Calculations on initially bare rutile GeO2(110), after replacing 3.7 O per nm² by 2 Br each (1.07 nm² cell) with r²SCAN+rVV10 (remark: a rebuilt layer, which a real surface needn't reach; sensitive to the slab's thickness; this coverage is unstable against its neighbours, or a lower structure was missed) yield a mean net atomic charge (Bader) of added Br with 1 Ge neighbors of -0.41 e and an average Br–Ge distance for added Br with 1 bonded Ge neighbours of 2.318 angstrom.
With r²SCAN+rVV10, we obtain for initially bare a-InGaZnO₄ with 6.0 HCl adsorbed per nm² (1.16 nm² surface cell) (remark: a rebuilt layer, which a real surface needn't reach; one patch of a glass that a learned potential made) a mean net atomic charge (Bader) of added Cl with 1 Ga neighbors of -0.60 e and an average Cl–Ga distance for added Cl with 1 bonded Ga neighbours of 2.164 angstrom.
Calculations on Br/Nb(110) with 3.3 Br atoms nm⁻² adsorbed on the originally clean surface (0.92 nm² surface cell) with r²SCAN+rVV10 yield a mean net atomic charge (Bader) of added Br with 3 Nb neighbors of -0.67 e and an average Br–Nb distance for added Br with 3 bonded Nb neighbours of 2.752 angstrom.
With r²SCAN+rVV10, we obtain for initially clean Cu₂O(111) with 2.4 adsorbed HBr molecules per nm² (1.24 nm² surface cell) (remark: a rebuilt layer, which a real surface needn't reach) a mean net atomic charge (Bader) of added H with 1 O neighbors of 0.61 e and an average H–O distance for added H with 1 bonded O neighbours of 0.977 angstrom.
Calculations on the (10-10) face of β-Si₃N₄ (4.5 NH₂ + 4.5 NH per nm²) after adsorption of 0.8 HCl per nm² (1.32 nm² surface cell) with r²SCAN+rVV10 yield a mean Bader charge (added Cl held by hydrogen bonds alone) of -0.81 e.
With r²SCAN+rVV10, we obtain for initially bare Pd(111), after adsorbing 7.6 O per nm² (0.79 nm² cell) (remark: a rebuilt layer, which a real surface needn't reach; its electronic state is in doubt; r2SCAN+rVV10's magnetism here may be an artefact) a mean net atomic charge (Bader) of added O with 3 Pd neighbors of -0.75 e and an average O–Pd distance for added O with 3 bonded Pd neighbours of 1.970 angstrom.
With r²SCAN+rVV10, we obtain for OH/H-terminated GaN(10-10) (OH on every top Ga, H on every top N) with 6.1 OH nm⁻² exchanged for Cl (0.99 nm² surface cell) a mean net atomic charge (Bader) of added Cl with 1 Ga neighbors of -0.61 e and an average Cl–Ga distance for added Cl with 1 bonded Ga neighbours of 2.154 angstrom.
Calculations on initially bare Co(0001), after adsorbing 4.8 H per nm² (0.63 nm² cell) with r²SCAN+rVV10 yield a mean Bader charge (added H bonded to 3 Co, in an hcp hollow) of -0.36 e and a mean H-Co bond length (added H bonded to 3 Co, in an hcp hollow) of 1.745 Å.